DFT results

We ran r²SCAN + Landauer transport on F at the Σ9 symmetric tilt GB in bcc W with boundary plane (114) and tilt axis [1-10] (interstitial occupancy, solute areal density of 2.35×10¹⁴ cm⁻²) (remark: this method missed its lab check on pure metals' clean boundaries; the functionals differ widely on the added resistance; may not be converged) and found that its solute-induced increase in specific grain boundary resistance is 0.41 fΩ m², its specific resistance (resistance × area) is 1.73 fΩ m², its mean reflection coefficient for electrons is 60.1 % and its Landauer conductance per unit area is 0.3468 ×10¹⁵ S/m².